Crystal; Symmetry; Case; Theory; Average DOS within approximately ±0.2 eV of the Fermi level [states/eV per atom]; Maximum local spin moment [μ_B]; Maximum absolute local orbital moment [μ_B]
CrAsS4; C2/m; started as C2/m (form 2); PBEsol+SOC; 0.486; 2.379; 0.022